Computed values

r2SCAN meta-GGA gives NaErS2 [R-3m] a bulk over shear modulus of 1.46, a longitudinal sound speed of 4.54 km/s, a transverse sound speed of 2.72 km/s, a mean sound speed of 3.01 km/s, a Debye temperature of 319 K and a minimum lattice thermal conductivity of 0.70 W/(m K).
r2SCAN meta-GGA gives rhombohedral CsAsF₆ [R-3] a bulk over shear modulus of 2.36, a longitudinal sound speed of 2.46 km/s, a transverse sound speed of 1.28 km/s, a mean sound speed of 1.43 km/s, a Debye temperature of 166 K and a minimum lattice thermal conductivity of 0.42 W/(m K).
r2SCAN meta-GGA gives Ba2Mg6ZnIn [R-3m] (remark: metallic, and in good metals electrons carry most of the heat) a bulk over shear modulus of 1.49, a longitudinal sound speed of 4.15 km/s, a transverse sound speed of 2.47 km/s, a mean sound speed of 2.73 km/s, a Debye temperature of 262 K and a minimum lattice thermal conductivity of 0.52 W/(m K).
r2SCAN meta-GGA predicts that orthorhombic Na₂PtO₂ [Immm] has a bulk over shear modulus of 2.53, a longitudinal sound speed of 4.24 km/s, a transverse sound speed of 2.16 km/s, a mean sound speed of 2.42 km/s, a Debye temperature of 302 K and a minimum lattice thermal conductivity of 0.84 W/(m K).
r²SCAN+rVV10 gives MgHg2Se3 [Imm2] a bulk over shear modulus of 3.74, a longitudinal sound speed of 3.28 km/s, a transverse sound speed of 1.45 km/s, a mean sound speed of 1.64 km/s, a Debye temperature of 161 K and a minimum lattice thermal conductivity of 0.37 W/(m K).
r2SCAN meta-GGA gives GeIrS [P21/c] a bulk over shear modulus of 1.60, a longitudinal sound speed of 5.40 km/s, a transverse sound speed of 3.15 km/s, a mean sound speed of 3.50 km/s, a Debye temperature of 408 K and a minimum lattice thermal conductivity of 1.0 W/(m K).
r²SCAN+rVV10 predicts that trigonal Ba₃Te₂Se [P-3m1] has a bulk over shear modulus of 1.74, a longitudinal sound speed of 3.48 km/s, a transverse sound speed of 1.99 km/s, a mean sound speed of 2.21 km/s, a Debye temperature of 191 K and a minimum lattice thermal conductivity of 0.35 W/(m K).
r2SCAN meta-GGA gives hexagonal Y₂MnAl₃ [P6₃/mmc] (remark: metallic, and in good metals electrons carry most of the heat) a bulk over shear modulus of 1.23, a longitudinal sound speed of 6.17 km/s, a transverse sound speed of 3.86 km/s, a mean sound speed of 4.25 km/s, a Debye temperature of 465 K and a minimum lattice thermal conductivity of 1.0 W/(m K).